| Formula | Symmetry | Functional | E_f [eV atom⁻¹] |
|---|---|---|---|
| Hf6C5O | C2/m | DFT (PBEsol) | -1.34 |